DFT results

Lu4Hf3O12 in P-1 by PBE0 (remark: without LO-TO splitting) -> top zone-centre optical mode 744 cm⁻¹